formula & theory & remark & reaction enthalpy at 298 K [eV] \\
\hline
reaction W((CH3)3CN)2(N(CH3)2)2(g) + 24 N2O(g) → W(s) + 12 CO2(g) + 15 H2(g) + 26 N2(g) & ωB97M(2) with measured sublimation enthalpies & the same calculation in ωB97M-V missed its lab check & -66.66 \\